compound & space group & system & theory & spread of the onset of absorption between polarisations [eV] & absorption coefficient at 480 nm [per μm] & limiting solar efficiency of a film 500 nm thick [%] & electronic permittivity by independent particles & Abbe number \\
\hline
ZnHfWO6 & Pbcn & gap: HSE06, wavelength: 480, thickness: 500 & r²SCAN with independent particles and HSE06's gap & 0.04 & 0.00 & 0.0 & 4.59 & 30.6 \\